First-principles data

DD-r²SCANH with spin-orbit coupling predicts that LuCuOTe in P4/nmm has a difference between the lowest direct and fundamental band gaps (E_dir − Eg) in DD-r2SCANH of 0.59 eV.

r²SCAN+rVV10 predicts that K2TlCl3 in Cmmm has a heat of formation of -1.91 eV/atom.

r2SCAN meta-GGA predicts that BiAlO3 in R3m has a K0 of 131 GPa.

r²SCAN+rVV10 gives MnTa3S6 in P6322 a volumetric mass density of 7.29 g cm⁻³, an E_compound − E_competing phases of -34 meV per atom, an atomization energy per atom of 5.99 eV/atom and an electronic density of states at the Fermi level N(EF) of 0.27 per eV per atom.

r2SCAN meta-GGA gives Pb2O(SO4) in C2/m an ε_elec from r2SCAN of 3.81.

r²SCAN+rVV10 predicts that Hf5Si3B in P63/mcm has a net magnetic moment μ of 0.00 μB per atom.

GW (G0W0@HSE06) predicts that SrHI in P4/nmm (start: HSE06) has a calculated energy gap of 5.64 eV.

r2SCAN meta-GGA predicts that Lu6Ta3N7 in R-3m (no spin) has a volumetric mass density of 12.86 g cm⁻³, an atomization energy per atom of 6.83 eV/atom and an electronic density of states at the Fermi level N(EF) of 0.149 per eV per atom.